{"compound": "180° ferroelectric domain wall on (100) in tetragonal PbTiO3", "system": "with a and b clamped to SrTiO3", "method": "DFT (PBEsol)", "remark": "the same calculation in r2SCAN+rVV10 missed its lab check", "wall width 2ξ of a tanh profile [Å]": 3.6}